First-principles data

Compound; Symmetry; Theory; Remark; Effective mass of electrons [m_e]
In6Al2PtO8; Fm-3m, cubic; MVS; -; 0.21
Nb2Co2GaSb; I-42d, tetragonal; GGA-PBEsol; doubtful; 0.27
CaBiSe2Br; C2/m; GGA-PBEsol; -; 0.27
BSi2As; I-42d, tetragonal; LAK; doubtful; 0.31